{"formula": "Sr3UO2(TeO3)4", "sg": "C2/c, #15", "xc": "DFT (r2SCAN)", "hole mass 5° off [101] [m0]": 5.5, "effective hole mass parallel to b [m0]": 14, "hole effective mass at 25 degrees from the crystallographic c direction [m0]": 17}
{"formula": "Sm6WO12", "sg": "R-3, #148", "xc": "DFT (r2SCAN)", "E_form [eV/atom]": -3.53, "observed": "Sm6WO12 (phase not stated): formation enthalpy = -6508.6 kJ/mol"}
{"formula": "Ir2VGa", "sg": "I4/mmm, #139", "xc": "DFT (r2SCAN)", "Ir 5d contribution to N(EF) in states per eV per Ir atom": 0.36, "V 3d contribution to N(EF) in states per eV per V atom": 1.22, "Ga 4s contribution to N(EF) in states per eV per Ga atom": 0.021, "Ga 4p contribution to N(EF) in states per eV per Ga atom": 0.14}
{"formula": "ZrTiNi", "sg": "Pnma, #62", "xc": "DFT (r2SCAN)", "Vzz(Zr) [×10²¹ V/m²]": -4.68, "EFG asymmetry (Zr)": 0.48, "magnitude of the Zr quadrupole coupling constant [MHz]": 19.9, "frequency of the uppermost Zr NQR line [MHz]": 5.74, "Vzz(Ti) [×10²¹ V/m²]": 1.07, "EFG asymmetry (Ti)": 0.88}